CrIO6Tl in C2 (magnetic ordering: UUD) was studied in HSE06 hybrid DFT, where its maximum spin magnetic moment on a single atom equals 2.016 Bohr magnetons. Within HSE06 hybrid DFT, LiMgFeO3 in Imm2 (+0.75% uniaxial strain along [001]) is found to have a calculated E_g of 3.43 eV. Within PBEsol+SOC, Mn2Fe5Al in I4/mmm is found to have an electronic density of states near the Fermi level (within about 0.2 eV) of 1.250 states/eV per atom, a maximum spin magnetic moment on a single atom of 2.401 Bohr magnetons and a highest atom-resolved orbital moment m_L in absolute value of 0.050 Bohr magnetons. alpha-alane (AlH3) (under an applied pressure of 20 GPa) was studied in DFT (PBEsol), where its unit cell dimension a equals 3.904 Å, its c equals 11.03 Å, its mass density equals 2.054 g/cc, its average nearest-neighbor distance equals 1.663 Å, its shortest H–neighbor distance in the first coordination shell equals 1.663 Å and its distance from hydrogen to the furthest atom in its first coordination sphere equals 1.663 Å. In the lab, AlH3 (R-3c) at ambient pressure shows a density of 1.48 g/cm³. In the lab, AlH3 (α, R-3c) at ambient pressure shows a = 4.449, c = 11.804 Å.